Simulation summary

Task: estimate the r2SCAN result for monoclinic Y2Au2Al3 (C2/m).
Answer: plasma frequency 3.51 eV, rms Fermi velocity 5.68 ×10⁵ m/s, resistivity times mean free path 23.7 ×10⁻¹⁶ Ω m², lowest plasma frequency 2.78 eV, highest plasma frequency 3.98 eV and resistivity times mean free path along best axis 18.3 ×10⁻¹⁶ Ω m²

Q: What does r²SCAN+U shifted to the HSE06 gap give for monoclinic MnVP2O7 (C2)?
A: The onset of direct absorption at 1 per μm is 4.13 eV, the calculated onset above band gap is 0.58 eV, the onset of direct absorption at 10 per μm is 4.48 eV, the direct absorption at 589 nm is 0.00 per μm and the efficiency of an ideal solar cell 0.5 μm thick by direct absorption is 0.0 %.

Q: What does r2SCAN give for tetragonal YbMn2Ge2 (I4/mmm)?
A: The log moment slope with log volume is 0.64 and the hydrostatic bulk modulus is 70.7 GPa.

Task: estimate the r²SCAN+rVV10 shifted to the HSE06 gap result for Fr2NbAt6 (I4/mmm).
Answer: calculated onset above band gap 0.71 eV, onset of direct absorption at 10 per μm 2.06 eV, direct absorption at 589 nm 22 per μm and efficiency of an ideal solar cell 0.5 μm thick by direct absorption 15.0 %